Task: estimate the harmonic transition-state theory on rev-vdW-DF2 result for the reaction CH$_3$OH* → CH$_3$* + OH* on Ru(0001) precovered with 1.9 (Cp) per nm² (1.59 nm² surface supercell) (remark: this method missed its lab check on clean surfaces' barriers).
Answer: log10 of the forward rate constant in s⁻¹ at 200 °C -2.6, log10 of the forward rate constant in s⁻¹ at 300 °C 0.2, log10 of the forward rate constant in s⁻¹ at 400 °C 2.2, lg(k$_{rev}$/s⁻¹) at 300 °C, site-normalised, unit coverages -8.1 and log10(reaction probability per collision from the gas) at 300 °C, site blocking by the layer ignored -11.1

Q: What does harmonic transition-state theory on r²SCAN+rVV10//rev-vdW-DF2 give for the reaction CH3CH2CH2CH3* → CH3CH2CH2CH2* + H* on Rh(100) (remark: the same calculation in rev-vdW-DF2 missed its lab check on barriers)?
A: The log10 of the forward rate constant in s⁻¹ at 200 °C is 8.7, the log10 of the forward rate constant in s⁻¹ at 300 °C is 9.3, the log10 of the forward rate constant in s⁻¹ at 400 °C is 9.7, the lg(k$_{rev}$/s⁻¹) at 300 °C, site-normalised, unit coverages is 7.4 and the base-10 logarithm of the reactive sticking coefficient at 300 °C is -0.2.